[r²SCAN+D3(BJ)] MgThI4Br2 (C2/m): E_form = -1.72 eV/atom